Calculated properties

tetragonal K2TaNbO6 in P4mm (under biaxial strain of +2% in the (001) plane, other dimensions fixed) was studied in PBE, where its mean in-plane stress σ_∥ (positive = tensile) equals 8.021 GPa.
Within PBE, orthorhombic indium sesquioxide (In2O3) in Pbca ((001)-plane biaxial strain: +3%) is found to have a mean in-plane stress σ_∥ (positive = tensile) of 5.915 GPa.
tetragonal Ba2Pd4PAs3 in P4mm (under biaxial strain of +2% in the (110) plane, other dimensions fixed) was studied in PBE, where its mean in-plane stress σ_∥ (positive = tensile) equals 2.249 GPa.
orthorhombic CdZn9 in Amm2 (under biaxial strain of +1.5% in the (001) plane, other dimensions fixed) was studied in PBEsol, where its mean in-plane stress σ_∥ (positive = tensile) equals 2.658 GPa.
Within PBEsol, Al2NP in R3m (+2.4% biaxial strain in the (0001) plane, other dimensions held) is found to have a mean in-plane stress σ_∥ (positive = tensile) of 5.383 GPa.
Within PBEsol, tetragonal NbZr3O8 in P-4m2 ((001)-plane biaxial strain: -1%) is found to have a mean in-plane stress σ_∥ (positive = tensile) of -6.001 GPa.
trigonal Sn5SiGe6 in P31m ((0001)-plane biaxial strain: +2%) was studied in PBE, where its mean in-plane stress σ_∥ (positive = tensile) equals 2.165 GPa.
Within PBEsol, monoclinic CdZn4O5 in Cm (under biaxial strain of +1.6% in the (001) plane, other dimensions fixed) is found to have a mean in-plane stress σ_∥ (positive = tensile) of 4.364 GPa.
BaCu2SnSe4 in Ama2 (-0.8% biaxial strain in the (100) plane) was studied in PBE (remark: doubtful), where its mean in-plane stress σ_∥ (positive = tensile) equals -0.353 GPa.
tetragonal Ba2SrPbO in P4/mmm ((001)-plane biaxial strain: +1.2%) was studied in PBEsol, where its mean in-plane stress σ_∥ (positive = tensile) equals 0.817 GPa.
Within PBE, trigonal YGaN2 in P3m1 (under biaxial strain of +2.4% in the (0001) plane, other dimensions fixed) is found to have a mean in-plane stress σ_∥ (positive = tensile) of 5.568 GPa.
NbRuCuAl in Pmmm (+2.4% biaxial strain in the (001) plane, other dimensions held) was studied in PBEsol (remark: doubtful), where its mean in-plane stress σ_∥ (positive = tensile) equals 10.60 GPa.
tetragonal strontium hafnium oxide in I4/mcm ((001)-plane biaxial strain: +1.5%) was studied in PBE, where its mean in-plane stress σ_∥ (positive = tensile) equals 4.261 GPa.
zinc-blende ZnS in F-43m (+3% biaxial strain in the (001) plane, other dimensions held) was studied in PBE, where its mean in-plane stress σ_∥ (positive = tensile) equals 4.025 GPa.
Within r2SCAN, monoclinic Zr2TiGeO8 in Cm ((010)-plane biaxial strain: -3.6%) is found to have a mean in-plane stress σ_∥ (positive = tensile) of -14.12 GPa.
BaTiO3 in Amm2 (+3% biaxial strain in the (001) plane) was studied in PBEsol, where its mean in-plane stress σ_∥ (positive = tensile) equals 9.088 GPa.
tetragonal MoPd2NiGe2 in P-4m2 ((100)-plane biaxial strain: -2.4%) was studied in PBEsol, where its mean in-plane stress σ_∥ (positive = tensile) equals -2.885 GPa.
Within PBEsol, orthorhombic Ag3Zn3CdSn in Pmm2 ((100)-plane biaxial strain: -1.6%) is found to have a mean in-plane stress σ_∥ (positive = tensile) of -1.351 GPa.
wurtzite magnesium telluride ((0001)-plane biaxial strain: +2.4%) was studied in LDA, where its mean in-plane stress σ_∥ (positive = tensile) equals 1.509 GPa.
stannite copper cadmium tin selenide in I-42m ((001)-plane biaxial strain: +2%) was studied in PBE (remark: doubtful), where its mean in-plane stress σ_∥ (positive = tensile) equals 1.084 GPa.
Within PBEsol, cubic perovskite SrNbO3 in Pm-3m (+2.4% biaxial strain in the (001) plane, other dimensions held) is found to have a mean in-plane stress σ_∥ (positive = tensile) of 9.444 GPa.
LiNbO3-type manganese metastannate (under biaxial strain of +2% in the (0001) plane, other dimensions fixed) was studied in PBEsol, where its mean in-plane stress σ_∥ (positive = tensile) equals 7.970 GPa.
Within PBE, monoclinic Ge3Si3N8 in C2 ((010)-plane biaxial strain: +2%) is found to have a mean in-plane stress σ_∥ (positive = tensile) of 6.222 GPa.
Within MACE-MPA-0 (machine-learned potential), orthorhombic Zr2WVO8 in Cmmm ((001)-plane biaxial strain: -1%) is found to have a mean in-plane stress σ_∥ (positive = tensile) of -2.372 GPa.
Within PBE, tetragonal BaSrCa2Ti4O12 in I4/mmm ((001)-plane biaxial strain: +2%) is found to have a mean in-plane stress σ_∥ (positive = tensile) of 6.319 GPa.
Within PBE, monoclinic HfWO5 in Pm ((100)-plane biaxial strain: +3%) is found to have a mean in-plane stress σ_∥ (positive = tensile) of 5.585 GPa.
hexagonal TaNb3C4 in P-6m2 ((0001)-plane biaxial strain: +1.6%) was studied in PBE, where its mean in-plane stress σ_∥ (positive = tensile) equals 7.952 GPa.
monoclinic SnSi3O8 in C2 (under biaxial strain of -3.6% in the (001) plane, other dimensions fixed) was studied in MACE-MPA-0 (machine-learned potential), where its mean in-plane stress σ_∥ (positive = tensile) equals -1.284 GPa.
Within PBEsol, monoclinic AuCu3Sn4 in C2/m (under biaxial strain of -2.25% in the (001) plane, other dimensions fixed) (remark: doubtful) is found to have a mean in-plane stress σ_∥ (positive = tensile) of -5.567 GPa.
WCrO6 in P4/mmm (-2% biaxial strain in the (001) plane) was studied in r2SCAN, where its mean in-plane stress σ_∥ (positive = tensile) equals -13.94 GPa.
Within GFN1-xTB (tight binding), NbWS3Se in C2/m (-0.75% biaxial strain in the (100) plane) is found to have a mean in-plane stress σ_∥ (positive = tensile) of -1.285 GPa.
orthorhombic Cs2TaNbO6 in Pmm2 ((001)-plane biaxial strain: -3.6%) was studied in r2SCAN, where its mean in-plane stress σ_∥ (positive = tensile) equals -7.351 GPa.